Relaxed structures from a DFT study of the etch step (*NH)(*O)Si(OH)2 + H2O(g) + H2O(g) → (*NH)Si(OH)3 + *OH + H2O(g) (H2O breaking the Si-O back bond, with a second H2O as the proton's relay; once the site has reacted with 1 H2O) on amorphous Si2N2O with 1.7 NH2, 3.4 OH and 3.4 NH per nm²

They can include metastable forms, forms that only their symmetry keeps from distorting, and reference structures, such as a clean host or a free molecule. Many lattices were held, and may come from another functional. Learned potentials proposed many of the starting structures, and made any amorphous part.

A slab (26 H, 38 N, 19 O and 35 Si atoms), relaxed in r2SCAN+rVV10 with the first 43 atoms held:
118
Lattice="10.922 0 0 0.0679 10.7905 0 0 0 27.5" pbc="T T F"
H 0.708 9.594 6
H 10.115 7.177 6.79
N 0.896 10.101 6.853
H 7.609 5.787 6.981
H 4.85 7.588 7.139
H 3.106 3.447 7.18
H 0.412 4.178 7.151
H 6.426 8.573 7.28
H 3.903 5.499 7.486
H 7.761 3.693 7.649
O 9.733 1.228 7.785
H 4.053 0.94 7.923
N 7.094 8.241 7.956
Si 10.594 10.637 7.956
N 2.712 3.195 8.079
Si 4.576 6.609 8.206
Si 7.427 6.565 8.23
Si 10.137 7.73 8.165
N 9.49 9.339 8.226
N 7.232 0.273 8.261
Si 1.631 9.395 8.302
H 3.095 9.39 8.338
N 7.762 3.069 8.437
Si 1.142 3.917 8.402
H 6.286 0.528 8.525
Si 8.35 1.501 8.583
N 0.922 7.84 8.628
Si 3.59 1.934 8.909
Si 7.85 9.495 8.861
N 6.018 6.035 9.082
N 8.939 6.819 9.06
N 0.775 10.541 9.269
N 3.588 7.161 9.469
O 0.424 2.97 9.571
N 1.164 5.246 9.554
Si 1.85 6.815 9.665
O 4.874 2.335 9.835
O 2.588 1.441 10.069
Si 8.107 3.356 10.133
N 8.503 1.684 10.305
N 9.365 4.446 10.44
Si 9.002 6.091 10.548
Si 0.161 4.258 10.594
Si 1.465 0.427 10.614
N 7.658 9.669 10.61
Si 6.157 5.461 10.715
N 6.691 3.832 10.951
Si 3.834 7.159 11.189
Si 7.776 0.545 11.263
Si 5.571 2.571 11.285
N 7.503 6.337 11.343
O 10.33 6.599 11.312
O 2.443 10.005 11.271
N 2.1 7.232 11.351
O 4.788 5.869 11.485
N 0.453 1.014 11.914
N 6.282 1.127 11.977
O 4.409 8.343 12.147
Si 1.804 8.75 12.079
N 0.139 9.078 12.129
O 4.577 3.372 12.257
Si 7.964 9.22 12.313
N 0.379 4.003 12.352
N 8.811 10.73 12.539
Si 10.414 7.609 12.598
Si 10.473 10.593 12.715
Si 0.837 2.408 12.878
Si 7.935 6.446 12.984
N 8.808 7.917 12.971
N 2.454 2.29 13.326
Si 5.915 0.186 13.442
N 6.629 9.346 13.394
Si 3.71 3.402 13.595
Si 10.619 5.033 13.702
N 8.876 5.177 13.673
N 0.338 6.668 13.747
N 2.333 8.602 13.719
Si 3.994 8.977 13.65
N 4.293 10.69 13.682
O 3.385 4.885 14.143
N 6.78 6.473 14.219
O 0.018 2.125 14.284
Si 3.258 1.144 14.364
O 10.692 10.45 14.357
O 6.598 0.96 14.734
Si 6.447 8.119 14.682
N 4.403 2.397 14.809
O 6.857 3.643 14.777
Si 1.439 7.55 14.776
Si 7.614 5.078 14.916
N 4.799 8.316 14.994
Si 0.371 0.851 15.237
Si 6.009 2.368 15.333
N 0.066 4.477 15.31
N 2.056 0.59 15.447
H 4.285 7.634 15.544
H 10.861 9 15.509
H 10.43 3.67 15.564
Si 3.241 5.149 15.772
N 2.441 6.653 15.838
H 10.699 5.231 15.933
O 0.587 8.394 15.901
O 7.456 8.429 15.941
H 2.315 10.504 15.925
H 1.503 3.993 16.124
H 7.613 9.364 16.111
O 2.416 3.971 16.523
O 4.693 5.279 16.502
N 8.118 5.286 16.526
O 10.517 0.963 16.661
H 8.263 6.252 16.803
H 2.215 6.928 16.79
H 5.047 4.461 16.891
N 6.051 2.501 17.049
H 7.578 4.809 17.235
H 0.151 1.164 17.417
H 5.339 1.98 17.547
H 6.941 2.373 17.516
